Relaxed structures from a DFT study of interstitial Ga near the interface of amorphous SiO2 on amorphous InGaZnO4 (model 2)

They can include metastable forms and reference structures, such as a clean host or a free molecule. Learned potentials proposed many of the starting structures, and made any amorphous part.

A periodic cell (Ga21In20O150Si35Zn20, charge +3), relaxed in r2SCAN:
246
Lattice="11 0 0 0 11 0 0 0 26.7144" pbc="T T T"
In 0.026 9.017 0.035
In 8.664 6.091 0.149
Zn 9.024 1.091 0.155
O 3.519 8.936 0.201
Zn 10.7 3.462 0.615
O 6.636 3.954 0.738
Zn 5.926 0.202 0.932
O 6.718 6.942 0.851
O 6.81 9.513 0.907
O 9.751 10.503 0.981
Ga 2.541 10.476 1.109
Ga 4.858 4.429 1.218
Zn 2.658 7.46 1.214
O 9.777 7.722 1.272
O 4.174 6.05 1.648
O 4.242 0.087 1.717
O 9.421 2.385 1.681
Zn 2.284 2.532 1.684
O 1.405 9.147 1.817
O 1.646 0.835 2.146
O 1.024 4.008 2.06
O 9.066 5.271 2.068
In 8.536 9.262 2.271
Zn 10.529 0.75 2.442
O 3.849 3.469 2.447
Zn 10.842 6.536 2.374
In 7.888 3.45 2.619
In 5.805 6.958 2.745
O 1.704 6.793 2.849
O 6.568 2.011 3.314
Ga 4.579 10.36 3.424
In 2.926 5.209 3.485
O 7.63 7.718 3.52
O 8.928 10.876 3.524
O 6.71 5.155 3.595
Ga 1.682 8.599 3.633
O 3.585 8.83 3.636
In 0.003 3.645 3.839
Ga 8.541 5.975 3.826
O 6.37 10.222 3.751
Zn 4.804 2.414 3.984
O 0.127 1.655 4.188
Zn 1.87 0.822 4.308
O 10.216 6.621 4.312
O 3.852 0.722 4.441
O 9.064 4.072 4.393
O 4.482 6.466 4.358
Ga 7.339 0.721 4.458
O 0.93 10.024 4.602
O 4.236 3.921 5.119
O 1.507 4.634 5.054
Zn 10.041 0.094 5.165
Zn 6.927 8.769 5.183
Ga 5.69 5.232 5.313
O 1.809 7.775 5.465
Ga 3.721 7.848 5.511
O 8.63 1.412 5.648
O 5.065 9.092 5.969
O 6.651 6.791 6.072
O 8.399 9.627 6.088
O 6.167 1.041 6.195
O 2.33 1.806 6.246
Ga 2.676 3.622 6.179
In 0.206 6.373 6.185
O 6.854 4.231 6.403
In 4.306 0.128 6.517
In 9.036 3.302 6.464
Ga 1.08 9.518 6.459
O 10.987 0.011 6.906
O 9.448 5.357 6.955
O 4.016 6.674 6.97
O 2.725 9.847 7.196
Zn 7.929 0.423 7.316
Ga 7.674 5.823 7.307
Ga 0.859 1.522 7.435
Zn 6.236 2.652 7.407
O 10.957 3.128 7.383
O 10.881 8.322 7.398
Zn 5.593 7.774 7.508
Ga 9.051 8.857 7.612
O 2.929 4.145 7.881
O 8.094 2.312 8.144
O 1.077 6.058 8.146
O 8.178 7.412 8.325
Ga 3.004 6.021 8.357
O 4.423 0.642 8.571
O 8.383 10.153 8.781
Zn 3.372 2.515 8.888
Zn 0.179 4.439 8.869
O 7.203 5.234 9.038
O 5.418 8.77 9.048
O 1.689 1.464 9.062
O 5.421 3.052 9.072
Ga 0.674 7.842 9.232
In 3.535 9.735 9.169
O 2.577 7.743 9.465
O 4.217 5.803 9.782
Ga 8.717 6.172 9.805
Ga 8.622 2.695 9.87
Ga 5.678 4.662 9.941
O 0.522 9.604 10.001
O 10.011 1.509 10.094
Zn 9.813 10.572 10.077
O 9.502 4.388 10.152
O 10.319 7.09 10.177
In 6.988 8.922 10.376
In 5.242 1.334 10.505
Ga 0.731 1.969 10.534
O 1.042 3.829 10.76
O 3.644 2.631 10.856
O 3.497 10.613 11.05
O 7.373 2.131 11.123
Ga 3.752 7.073 11.149
O 7.889 7.098 11.178
O 6.082 10.623 11.335
O 8.712 9.728 11.535
Ga 2.729 3.931 11.671
In 1.573 10.114 11.742
O 5.931 4.741 11.753
O 5.345 7.886 11.866
Zn 10.555 4.649 11.951
O 0.921 1.104 12.111
O 3.027 5.684 12.233
O 2.726 8.265 12.221
In 9.662 7.943 12.263
In 7.59 0.368 12.522
Zn 6.952 3.387 12.688
O 10.818 6.311 12.79
In 6.715 6.4 12.807
In 4.39 9.649 12.791
Zn 1.497 7.048 13.174
O 0.328 9.055 13.284
O 2.545 3.435 13.425
O 6.159 1.859 13.489
O 8.112 4.746 13.511
O 10.352 3.472 13.612
O 9.024 0.758 13.835
O 8.187 7.584 13.834
O 2.466 10.463 13.788
In 0.941 2.094 13.927
O 5.662 10.495 14.173
In 3.467 5.054 14.299
O 5.28 6.209 14.408
Si 1.151 9.846 14.484
Si 9.187 4.113 14.586
Si 5.623 1.007 14.778
O 0.187 0.072 14.983
Si 9.539 0.011 15.144
O 2.178 6.51 15.064
O 4.154 1.512 15.248
O 8.953 9.531 15.309
O 8.3 3.05 15.429
Si 8.182 8.125 15.364
O 4.036 8.234 15.605
O 9.863 5.043 15.745
Si 5.306 7.227 15.712
O 1.652 2.467 15.757
O 6.614 8.132 15.795
O 1.441 8.911 15.756
O 6.617 1.175 16.057
Si 2.531 7.765 16.056
Si 3.174 2.389 16.173
O 3.889 3.964 16.181
O 9.214 0.822 16.492
Si 8.003 1.888 16.51
O 8.915 7.279 16.507
O 5.089 6.213 16.955
Si 9.406 5.86 17.078
Si 4.655 4.741 17.451
O 2.556 7.505 17.634
O 3.18 1.913 17.703
O 5.918 3.891 17.905
O 8.214 5.11 17.876
O 8.002 2.462 18.019
O 10.557 6.152 18.176
O 0.741 0.775 18.443
Si 7.415 3.873 18.525
O 3.639 4.837 18.677
Si 2.023 1.754 18.814
Si 2.559 7.916 19.201
O 1.411 3.183 19.259
O 9.86 9.757 19.275
O 2.956 9.458 19.463
Si 10.836 0.044 19.586
Si 10.85 6.535 19.728
O 1.111 7.534 19.782
O 2.875 1.073 20.022
O 3.625 7.05 20.037
O 7.406 3.952 20.144
Si 3.791 5.462 20.171
O 9.875 1.108 20.375
O 0.13 5.14 20.53
O 9.678 7.4 20.467
Si 2.528 10.588 20.548
Si 9.279 8.964 20.607
Si 1.265 3.986 20.653
O 0.93 10.514 20.677
O 5.255 5.281 20.774
O 7.681 9.006 20.973
O 2.661 4.721 21.057
Si 6.452 4.406 21.367
Si 9.352 0.561 21.813
O 0.969 2.845 21.775
O 9.783 9.949 21.866
O 7.731 0.489 21.967
O 3.164 10.42 22.007
O 5.761 3.108 22.073
Si 7.221 9.946 22.234
O 5.631 9.793 22.365
O 7.2 5.267 22.498
O 9.991 1.517 22.958
Si 4.373 10.529 23.033
Si 0.44 2.224 23.146
O 4.85 1.022 23.436
Si 5.206 2.573 23.455
O 9.558 4.801 23.481
O 8.751 7.218 23.491
Si 8.205 5.692 23.676
O 7.818 9.611 23.727
O 1.324 1.118 23.981
O 3.807 3.296 23.974
O 0.563 3.434 24.236
O 0.871 6.001 24.221
Si 8.849 8.56 24.382
O 3.874 9.878 24.431
Si 10.786 4.816 24.497
O 6.338 2.911 24.618
O 3.195 7.313 24.793
O 10.294 9.049 24.839
O 7.638 5.465 25.172
Si 1.988 6.372 25.319
Si 3.226 3.457 25.448
Si 3.985 8.605 25.391
O 5.563 8.244 25.493
Si 1.146 1.161 25.595
O 2.682 4.923 25.823
O 8.148 8.133 25.846
O 10.324 4.886 26.079
O 10.753 1.758 26.167
O 2.307 2.288 26.156
Si 6.278 2.888 26.213
O 1.52 10.73 26.256
O 4.595 3.234 26.445
O 1.291 7.101 26.58
Si 6.713 8.248 26.589
O 6.964 1.49 26.705

A periodic cell (Ga21In20O150Si35Zn20, charge +3), relaxed in r2SCAN:
246
Lattice="11 0 0 0 11 0 0 0 26.7144" pbc="T T T"
O 6.825 1.075 0.014
O 4.719 2.835 0.004
Zn 8.885 0.944 0.145
O 1.355 7.022 0.113
In 10.99 9.016 0.135
O 3.825 9.345 0.226
O 7.207 3.636 0.326
Zn 10.376 3.412 0.514
O 6.648 6.703 0.61
Zn 5.63 10.632 0.57
O 6.846 9.242 0.997
O 9.725 10.495 1.056
Ga 2.505 10.664 1.095
Zn 2.808 7.669 1.361
O 9.938 7.82 1.529
O 9.309 2.238 1.643
Zn 1.717 2.768 1.609
O 4.034 6.249 1.691
O 4.258 0.391 1.764
Zn 0.092 6.319 1.789
O 1.548 9.236 1.776
Ga 4.575 2.278 1.919
O 0.608 4.31 1.908
O 8.873 5.194 1.896
O 1.559 0.943 2.113
Zn 10.481 0.815 2.426
In 8.59 9.219 2.375
In 7.801 3.376 2.512
In 5.814 6.702 2.54
O 3.288 3.357 2.551
O 6.08 2.279 2.915
O 1.619 6.898 2.948
In 3.007 5.342 3.327
O 7.584 7.6 3.446
Ga 4.652 10.364 3.514
O 6.73 5.103 3.622
Ga 8.556 5.918 3.622
Ga 1.629 8.679 3.623
O 3.553 8.908 3.627
O 9.037 10.803 3.698
O 6.433 10.188 3.81
In 10.974 4.024 3.905
O 0.254 1.965 4.112
Zn 1.971 1.039 4.211
O 8.942 3.871 4.297
O 10.261 6.178 4.302
O 4.529 6.476 4.393
O 3.887 0.719 4.477
O 0.979 10.186 4.611
Zn 5.244 2.255 4.68
Zn 10.346 0.467 5.043
O 1.659 4.761 5.035
Ga 7.601 0.097 5.053
Zn 6.747 8.458 5.085
O 4.395 3.892 5.217
Ga 5.75 5.221 5.297
Ga 3.672 7.823 5.455
O 1.749 7.904 5.498
O 8.76 1.323 5.88
O 6.109 1.148 6.041
O 4.984 9.086 5.972
O 8.091 9.505 6.03
Ga 2.773 3.727 6.133
O 2.42 1.897 6.231
In 0.214 6.438 6.173
O 6.581 6.745 6.174
In 9.018 3.387 6.378
O 6.92 4.2 6.443
In 4.28 0.092 6.545
Ga 1.042 9.585 6.451
O 10.983 0.159 6.951
O 9.467 5.401 7.041
O 3.911 6.747 6.988
O 10.951 3.161 7.349
O 10.785 8.397 7.332
O 2.631 9.957 7.278
Ga 0.993 1.643 7.41
Ga 7.666 5.806 7.365
Zn 6.385 2.537 7.472
Zn 5.498 7.779 7.54
Ga 8.924 8.876 7.549
Zn 9.076 0.738 7.775
O 2.887 4.187 7.887
O 8.216 2.452 8.212
O 1.042 6.137 8.16
Ga 2.975 6.042 8.378
O 8.109 7.451 8.363
O 4.461 0.646 8.56
Zn 0.118 4.491 8.801
O 8.579 10.187 8.779
Zn 3.433 2.58 8.864
O 1.756 1.512 9.057
O 5.477 3.035 9.068
O 7.226 5.23 9.101
O 5.393 8.796 9.075
Ga 0.659 7.869 9.218
In 3.5 9.76 9.192
O 2.574 7.746 9.508
O 4.242 5.814 9.769
Ga 8.725 6.21 9.825
O 10.024 1.487 9.99
Ga 8.656 2.773 9.966
Ga 5.68 4.647 9.959
O 0.598 9.633 9.983
O 9.54 4.439 10.203
O 10.297 7.17 10.192
Zn 9.869 10.497 10.223
In 6.941 8.873 10.429
In 5.239 1.32 10.501
Ga 0.739 1.978 10.492
O 1.046 3.828 10.75
O 3.697 2.68 10.837
Ga 3.755 7.081 11.131
O 3.516 10.651 11.067
O 7.416 2.139 11.169
O 7.89 7.085 11.218
O 6.09 10.624 11.335
O 8.683 9.702 11.573
Ga 2.725 3.935 11.65
O 5.91 4.726 11.776
In 1.597 10.127 11.754
O 5.356 7.883 11.865
Zn 10.598 4.651 11.967
O 0.878 1.103 12.077
O 3.019 5.691 12.211
O 2.754 8.281 12.232
In 9.654 7.929 12.308
In 7.569 0.361 12.55
Zn 6.935 3.379 12.719
O 10.833 6.313 12.8
In 6.713 6.372 12.826
In 4.393 9.642 12.8
Zn 1.517 7.046 13.147
O 0.333 9.067 13.263
O 2.539 3.423 13.399
O 6.134 1.846 13.493
O 8.101 4.729 13.533
O 10.351 3.467 13.606
O 9.036 0.718 13.83
O 2.463 10.48 13.789
In 0.936 2.082 13.904
O 8.183 7.546 13.858
O 5.665 10.48 14.17
In 3.469 5.038 14.271
O 5.272 6.205 14.402
Si 1.153 9.842 14.478
Si 9.185 4.091 14.592
Si 5.606 0.99 14.783
O 0.193 0.061 14.983
O 2.174 6.492 15.018
Si 9.549 10.97 15.14
O 4.142 1.493 15.257
O 8.985 9.481 15.302
O 8.314 2.996 15.407
Si 8.173 8.098 15.383
O 4.023 8.225 15.586
O 1.638 2.45 15.736
Si 5.298 7.224 15.706
O 1.434 8.888 15.733
O 9.847 5.019 15.759
O 6.598 8.142 15.787
O 6.617 1.133 16.044
Si 2.519 7.736 16.02
O 3.858 3.962 16.149
Si 3.155 2.384 16.166
O 9.212 0.765 16.488
Si 8.008 1.836 16.488
O 8.867 7.239 16.536
O 5.088 6.204 16.942
Si 9.386 5.826 17.1
Si 4.656 4.722 17.413
O 2.528 7.429 17.584
O 3.165 1.929 17.699
O 5.924 3.839 17.775
O 8.211 5.055 17.899
O 8.008 2.401 17.991
O 10.538 6.14 18.184
O 0.73 0.795 18.434
Si 7.386 3.798 18.477
O 3.67 4.809 18.659
Si 2.018 1.759 18.821
Si 2.551 7.903 19.133
O 1.426 3.19 19.28
O 2.937 9.458 19.316
O 9.825 9.782 19.287
Si 10.832 0.05 19.576
Si 10.851 6.547 19.727
O 1.113 7.545 19.744
O 2.875 1.047 20.008
O 3.631 7.065 19.972
O 7.296 3.784 20.08
Si 3.817 5.482 20.134
O 9.914 1.135 20.386
O 0.156 5.162 20.533
O 9.696 7.423 20.473
Si 2.534 10.536 20.466
Si 9.293 8.985 20.641
O 0.94 10.468 20.622
Si 1.295 4.014 20.663
O 5.292 5.336 20.709
O 2.696 4.753 21.04
O 7.71 9.026 21.046
Si 6.493 4.465 21.3
Si 9.389 0.595 21.827
O 1.017 2.897 21.806
O 9.823 9.984 21.882
O 3.201 10.241 21.886
O 7.771 0.524 21.996
O 7.491 5.439 22.083
O 5.795 3.336 22.231
Si 7.28 9.983 22.308
O 5.694 9.834 22.433
Si 4.355 10.543 22.939
O 10.027 1.559 22.961
O 4.659 1.113 23.142
Si 0.465 2.276 23.167
O 9.743 5.006 23.356
Si 8.337 5.839 23.384
O 8.877 7.374 23.354
Si 5.198 2.574 23.483
O 7.891 9.685 23.807
O 1.361 1.177 23.995
O 3.927 3.313 24.237
O 0.53 3.46 24.275
O 1.048 5.99 24.432
Si 8.935 8.597 24.405
O 3.876 9.928 24.365
Si 10.848 4.892 24.496
O 6.36 2.568 24.63
O 7.498 5.507 24.703
O 10.359 9.114 24.907
O 3.255 7.396 25.109
Si 4.091 8.747 25.421
O 5.678 8.406 25.452
Si 1.116 1.201 25.598
Si 2.13 6.321 25.581
Si 3.392 3.414 25.733
O 8.259 8.007 25.818
O 10.196 4.903 26.012
O 10.679 1.715 26.147
O 2.855 4.894 26.05
Si 6.362 2.557 26.22
O 1.516 10.768 26.238
O 2.258 2.328 26.256
Si 6.824 8.101 26.534
In 8.216 5.501 26.592

A periodic cell (Ga21In20O150Si35Zn20, charge +3), relaxed in r2SCAN:
246
Lattice="11 0 0 0 11 0 0 0 26.7144" pbc="T T T"
In 0.182 8.989 0.009
O 4.915 2.913 0.085
O 1.464 6.953 0.073
Zn 9.035 0.937 0.206
O 7.035 1.184 0.266
O 3.803 9.144 0.285
O 7.374 3.748 0.406
Zn 10.537 3.352 0.515
O 6.741 6.746 0.615
O 7.095 9.29 0.843
O 9.911 10.435 0.97
Ga 2.65 10.583 1.11
O 10.025 7.689 1.236
Zn 5.96 10.703 1.166
Zn 2.867 7.647 1.353
O 4.295 0.493 1.533
Zn 1.982 2.659 1.565
Zn 0.162 6.182 1.619
O 4.064 6.196 1.697
O 9.463 2.258 1.766
O 1.572 9.188 1.78
O 0.799 4.156 1.924
Ga 4.771 2.198 1.981
O 9.081 5.315 1.957
O 1.66 0.877 2.142
In 8.786 9.03 2.179
Zn 10.641 0.677 2.4
In 7.977 3.53 2.519
In 5.843 6.68 2.517
O 3.501 3.291 2.608
O 1.531 6.765 2.926
O 6.354 2.145 3.096
In 2.991 5.273 3.27
O 7.548 7.687 3.376
O 6.31 10.375 3.351
O 9.049 10.71 3.439
O 6.84 5.112 3.599
Ga 1.539 8.517 3.615
Ga 8.684 6.044 3.691
O 3.471 8.745 3.658
In 0.124 3.637 3.854
Ga 7.518 0.613 3.964
Ga 4.679 10.035 4.101
Zn 1.916 0.772 4.192
O 0.162 1.64 4.213
O 9.191 4.124 4.337
O 4.524 6.358 4.378
O 3.872 0.636 4.517
O 9.972 6.943 4.575
O 0.89 10.014 4.56
Zn 5.217 2.183 4.786
O 1.664 4.615 4.929
Zn 7.105 8.508 5.136
Zn 10.021 0.173 5.152
O 4.442 3.833 5.313
Ga 5.78 5.214 5.255
O 8.367 1.429 5.378
Ga 3.672 7.721 5.431
O 1.751 7.796 5.532
O 5.113 9.072 5.679
Ga 2.759 3.701 6.141
O 6.64 6.787 6.112
O 8.27 9.695 6.077
In 0.108 6.484 6.213
O 2.359 1.872 6.301
In 8.963 3.297 6.339
O 5.883 1.249 6.385
O 6.954 4.248 6.394
Ga 1.061 9.528 6.427
In 3.973 0.436 6.737
O 10.969 0.058 6.853
O 3.962 6.804 7.024
O 9.468 5.316 7.117
Zn 7.684 0.433 7.178
O 10.882 3.136 7.225
O 2.687 9.877 7.235
Ga 7.697 5.847 7.332
Ga 0.81 1.579 7.413
O 10.816 8.415 7.429
Zn 5.572 7.813 7.477
Zn 6.203 2.846 7.561
Ga 8.991 8.944 7.607
O 2.892 4.231 7.862
O 8.068 2.289 8.056
O 1.004 6.119 8.144
O 8.149 7.468 8.315
Ga 2.925 6.088 8.368
Zn 10.905 4.539 8.666
O 8.289 10.241 8.735
O 4.287 0.699 8.754
Zn 3.267 2.671 8.984
O 7.108 5.305 9.042
O 5.401 8.87 8.967
O 1.602 1.581 9.052
O 5.328 3.13 9.18
Ga 0.593 7.899 9.246
In 3.492 9.732 9.238
O 2.494 7.788 9.494
Ga 8.553 2.703 9.813
O 4.131 5.868 9.807
Ga 8.643 6.224 9.822
Ga 5.602 4.758 9.994
O 0.452 9.658 10.008
Zn 9.742 10.617 10.026
O 9.948 1.546 10.069
O 9.415 4.415 10.098
O 10.246 7.133 10.197
In 6.921 8.978 10.359
Ga 0.648 2.036 10.548
In 5.124 1.382 10.624
O 0.955 3.872 10.812
O 3.529 2.669 10.932
O 7.324 2.178 11.098
O 3.426 10.617 11.118
Ga 3.648 7.097 11.191
O 7.796 7.147 11.179
O 6.024 10.653 11.339
O 8.659 9.763 11.494
Ga 2.601 3.966 11.739
O 5.86 4.787 11.797
In 1.482 10.153 11.767
Zn 10.489 4.685 11.929
O 5.248 7.92 11.865
O 0.839 1.142 12.117
O 2.618 8.283 12.249
O 2.944 5.712 12.275
In 9.578 7.985 12.272
In 7.557 0.41 12.474
Zn 6.915 3.422 12.687
O 10.705 6.337 12.804
In 6.633 6.447 12.828
In 4.288 9.645 12.848
Zn 1.387 7.063 13.194
O 0.242 9.082 13.302
O 6.092 1.867 13.428
O 2.452 3.474 13.491
O 8.049 4.782 13.523
O 10.284 3.492 13.59
O 8.957 0.737 13.829
O 8.095 7.625 13.839
O 2.387 10.484 13.814
In 0.859 2.114 13.952
O 5.557 10.52 14.189
In 3.393 5.094 14.333
O 5.209 6.245 14.436
Si 1.073 9.864 14.505
Si 9.138 4.139 14.579
Si 5.553 1.043 14.745
O 0.117 0.095 14.988
O 2.081 6.541 15.059
Si 9.474 10.998 15.141
O 4.107 1.614 15.207
O 8.918 9.511 15.332
O 8.271 3.053 15.409
Si 8.102 8.132 15.383
O 3.943 8.274 15.59
O 9.834 5.056 15.736
Si 5.219 7.275 15.732
O 1.575 2.441 15.793
O 6.533 8.173 15.814
O 1.351 8.932 15.78
O 6.565 1.192 16.006
Si 2.445 7.785 16.056
Si 3.106 2.42 16.176
O 3.745 4.028 16.221
O 9.15 0.807 16.482
Si 7.952 1.882 16.476
O 8.805 7.246 16.512
O 4.954 6.282 16.982
Si 9.405 5.868 17.082
Si 4.654 4.757 17.424
O 6.012 3.942 17.527
O 2.484 7.473 17.62
O 3.187 1.902 17.689
O 7.966 2.428 17.989
O 8.302 5.079 17.962
O 10.592 6.228 18.12
Si 7.369 3.853 18.416
O 0.763 0.782 18.465
Si 2.059 1.742 18.831
O 3.883 4.7 18.815
Si 2.575 7.884 19.184
O 1.473 3.178 19.283
O 9.886 9.772 19.294
O 2.962 9.432 19.409
Si 10.871 0.046 19.613
Si 10.864 6.532 19.698
O 1.162 7.478 19.831
O 3.701 7.031 19.948
O 2.926 1.04 20.016
O 7.09 3.857 19.99
Si 3.847 5.464 20.252
O 9.929 1.112 20.423
O 9.7 7.404 20.43
O 0.09 5.106 20.46
Si 2.575 10.548 20.525
Si 9.316 8.964 20.623
Si 1.265 4.003 20.655
O 0.978 10.499 20.682
O 7.729 9.018 21.017
O 2.618 4.803 21.061
O 5.204 5.331 21.079
Si 6.5 4.437 21.366
O 0.999 2.887 21.81
Si 9.423 0.546 21.862
O 9.85 9.933 21.884
O 7.805 0.484 22.039
O 3.245 10.311 21.954
O 7.619 5.34 22.069
O 6.009 3.21 22.304
Si 7.302 9.937 22.307
O 5.719 9.77 22.457
O 10.091 1.477 23.009
Si 4.415 10.512 23.015
Si 0.521 2.222 23.18
O 4.818 1.052 23.283
O 8.962 7.305 23.286
O 9.868 4.953 23.368
Si 8.447 5.762 23.372
Si 5.408 2.5 23.582
O 7.941 9.604 23.786
O 1.461 1.141 23.995
O 4.152 3.299 24.296
O 0.6 3.381 24.317
Si 9.02 8.528 24.333
O 1.18 5.904 24.409
O 3.897 9.889 24.421
Si 10.964 4.837 24.512
O 6.563 2.493 24.747
O 7.649 5.425 24.717
O 10.445 9.046 24.822
O 3.362 7.328 25.056
O 5.731 8.376 25.421
Si 4.145 8.696 25.458
Si 1.276 1.175 25.606
Si 2.262 6.255 25.552
O 8.326 7.905 25.727
Si 3.591 3.393 25.779
O 2.98 4.847 26.068
O 10.34 4.88 26.052
O 10.853 1.684 26.215
O 1.655 10.735 26.24
O 2.449 2.281 26.256
Si 6.551 2.605 26.335
Si 6.903 8.11 26.456
In 8.398 5.631 26.601

A periodic cell (Ga21In20O150Si35Zn20, charge +2, net moment 1 μB), relaxed in r2SCAN:
246
Lattice="11 0 0 0 11 0 0 0 26.7144" pbc="T T T"
O 6.984 1.507 0.007
In 0.064 9.019 0.035
Zn 8.997 1.058 0.114
In 8.627 6.141 0.137
O 3.492 8.954 0.198
Zn 10.663 3.462 0.57
O 6.628 3.991 0.711
O 6.745 7.079 0.86
O 6.872 9.667 0.969
O 9.786 10.502 0.978
Ga 2.563 10.504 1.099
Zn 2.686 7.47 1.241
Ga 4.848 4.412 1.254
O 9.819 7.698 1.255
Zn 6.125 0.452 1.434
O 9.397 2.376 1.631
O 4.258 0.058 1.732
Zn 2.272 2.58 1.713
O 4.189 6.056 1.658
O 1.42 9.172 1.825
O 0.958 4.038 2.018
O 9.026 5.266 2.034
O 1.607 0.87 2.097
Zn 10.876 6.431 2.306
In 8.593 9.232 2.266
Zn 10.498 0.798 2.39
O 3.845 3.462 2.49
In 7.864 3.439 2.562
In 5.815 7.002 2.745
O 1.71 6.789 2.857
O 6.529 1.866 3.07
Ga 4.495 10.324 3.429
In 2.967 5.225 3.52
O 8.852 10.899 3.498
O 6.697 5.152 3.586
O 7.673 7.72 3.554
Ga 1.612 8.582 3.638
O 3.505 8.817 3.709
In 0.003 3.69 3.839
Ga 8.542 5.963 3.796
O 6.288 10.21 3.806
Zn 1.79 0.8 4.203
O 0.076 1.675 4.18
Zn 4.858 2.339 4.158
O 10.255 6.51 4.275
O 3.705 0.683 4.395
Ga 7.271 0.718 4.445
O 9.021 4.021 4.361
O 4.501 6.502 4.389
O 0.82 10.012 4.606
Zn 10.01 0.096 5.089
O 4.244 3.959 5.139
O 1.507 4.645 5.091
Zn 6.912 8.775 5.202
Ga 5.708 5.253 5.307
O 1.765 7.799 5.496
Ga 3.694 7.878 5.516
O 8.536 1.379 5.681
O 5.861 1.398 5.829
O 5.026 9.142 6.028
O 6.639 6.814 6.117
O 8.414 9.597 6.114
Ga 2.694 3.637 6.189
In 0.228 6.349 6.173
O 2.347 1.821 6.292
In 9.016 3.327 6.425
O 6.879 4.254 6.414
In 4.211 0.194 6.461
Ga 1.012 9.527 6.464
O 10.886 0.052 6.917
O 9.453 5.37 6.977
O 3.977 6.719 6.99
O 2.636 9.918 7.217
Zn 6.242 2.611 7.342
Ga 7.667 5.819 7.331
Zn 8.424 0.446 7.429
Ga 0.861 1.523 7.431
O 10.916 3.108 7.401
O 10.872 8.316 7.436
Zn 5.567 7.797 7.515
Ga 9.04 8.79 7.625
O 2.912 4.149 7.907
O 8.104 2.295 8.138
O 1.078 6.067 8.18
Ga 3.006 6.018 8.371
O 8.151 7.391 8.385
O 4.468 0.628 8.523
Zn 0.184 4.435 8.848
O 8.466 10.104 8.83
Zn 3.384 2.506 8.87
O 5.451 3.032 9.034
O 1.696 1.455 9.064
O 7.24 5.181 9.068
O 5.413 8.742 9.094
In 3.543 9.738 9.133
Ga 0.685 7.823 9.241
O 2.596 7.74 9.498
O 4.242 5.791 9.783
Ga 8.735 6.147 9.828
Ga 8.631 2.702 9.867
Ga 5.688 4.631 9.936
O 0.551 9.584 10.027
O 10.008 1.491 10.097
Zn 9.856 10.539 10.147
O 9.531 4.372 10.175
O 10.327 7.087 10.206
In 7.006 8.894 10.389
In 5.275 1.317 10.452
Ga 0.731 1.966 10.524
O 3.69 2.635 10.838
O 1.065 3.817 10.769
O 3.527 10.617 11.025
O 7.386 2.128 11.119
Ga 3.776 7.083 11.131
O 7.912 7.075 11.204
O 6.106 10.619 11.334
O 8.721 9.709 11.576
Ga 2.762 3.928 11.652
In 1.615 10.114 11.74
O 5.932 4.728 11.759
O 5.375 7.877 11.876
Zn 10.594 4.644 11.955
O 0.928 1.097 12.104
O 3.041 5.688 12.221
O 2.77 8.274 12.239
In 9.685 7.923 12.277
In 7.611 0.371 12.52
Zn 6.961 3.38 12.681
O 10.849 6.298 12.815
In 6.729 6.384 12.812
In 4.43 9.659 12.765
Zn 1.527 7.053 13.161
O 0.355 9.052 13.285
O 2.583 3.428 13.41
O 6.196 1.854 13.507
O 8.123 4.729 13.523
O 10.374 3.467 13.623
O 9.036 0.757 13.847
O 2.483 10.483 13.786
In 0.972 2.091 13.912
O 8.211 7.559 13.852
O 5.674 10.491 14.181
In 3.488 5.059 14.278
O 5.3 6.209 14.416
Si 1.174 9.851 14.479
Si 9.205 4.104 14.593
Si 5.646 1.002 14.785
O 0.205 0.071 14.987
Si 9.559 0.005 15.149
O 2.202 6.508 15.06
O 4.179 1.516 15.253
O 8.98 9.521 15.311
O 8.329 3.042 15.448
Si 8.201 8.119 15.371
O 4.057 8.235 15.615
O 1.676 2.479 15.743
Si 5.328 7.231 15.716
O 9.875 5.046 15.75
O 6.631 8.141 15.798
O 1.468 8.916 15.752
O 6.636 1.164 16.071
Si 2.55 7.763 16.051
Si 3.196 2.402 16.164
O 3.914 3.974 16.171
O 9.231 0.806 16.504
Si 8.023 1.876 16.522
O 8.918 7.276 16.527
O 5.122 6.217 16.962
Si 9.421 5.857 17.086
Si 4.678 4.745 17.447
O 2.565 7.498 17.628
O 3.194 1.936 17.696
O 5.937 3.889 17.903
O 8.239 5.097 17.889
O 8.014 2.45 18.031
O 10.573 6.16 18.179
O 0.756 0.789 18.422
Si 7.43 3.863 18.535
O 3.656 4.843 18.667
Si 2.032 1.772 18.802
Si 2.575 7.924 19.191
O 1.418 3.199 19.253
O 9.866 9.773 19.262
O 2.977 9.467 19.436
Si 10.851 0.056 19.567
Si 10.865 6.553 19.73
O 1.127 7.55 19.778
O 2.886 1.085 20.003
O 3.64 7.058 20.027
O 7.416 3.946 20.152
Si 3.808 5.47 20.161
O 9.9 1.134 20.346
O 0.147 5.158 20.53
O 9.695 7.423 20.464
Si 2.547 10.597 20.525
Si 9.291 8.988 20.605
O 0.949 10.515 20.646
Si 1.278 3.998 20.651
O 5.275 5.291 20.755
O 2.678 4.731 21.046
O 7.697 9.025 20.98
Si 6.467 4.424 21.374
Si 9.357 0.597 21.783
O 0.981 2.859 21.768
O 9.802 9.989 21.844
O 7.733 0.521 21.906
O 3.193 10.427 21.973
O 5.77 3.14 22.09
Si 7.237 9.984 22.232
O 5.651 9.801 22.379
O 7.223 5.313 22.474
O 9.979 1.559 22.928
Si 4.38 10.537 23.03
Si 0.43 2.253 23.143
O 4.858 1.034 23.412
Si 5.213 2.585 23.468
O 9.586 4.92 23.456
O 8.707 7.313 23.477
Si 8.211 5.773 23.66
O 7.866 9.718 23.722
O 1.311 1.142 23.964
O 3.811 3.298 23.984
O 0.53 3.469 24.217
O 0.928 6.021 24.227
Si 8.857 8.635 24.396
O 3.832 9.88 24.399
Si 10.799 4.873 24.492
O 6.341 2.919 24.626
O 3.272 7.307 24.823
O 10.328 9.068 24.829
O 7.633 5.537 25.144
Si 2.044 6.379 25.335
Si 4.004 8.647 25.407
Si 3.24 3.449 25.467
O 5.6 8.403 25.527
Si 1.135 1.169 25.584
O 2.713 4.923 25.834
O 8.158 8.252 25.861
O 10.725 1.751 26.123
O 2.28 2.304 26.141
O 10.311 4.927 26.061
Si 6.278 2.876 26.225
O 1.529 10.743 26.24
O 4.592 3.194 26.465
O 1.33 7.107 26.586
Si 6.739 8.422 26.639
